compound  space group  functional  result
Co4Zn2GaGe  R-3m  r2SCAN  modulus of rigidity (G) 92 GPa; Young's modulus (Y) 232 GPa
Al2Ge2O7  C2/c  HSE06  calculated energy gap 5.7 eV